We ran r2SCAN on barium niobium silver oxide (BaNb6AgO9) (Cm) (close pair) (remark: doubtful: the reference from which the result counts may be unsound) and found that its pair interaction energy (negative = attractive) is -0.726 eV.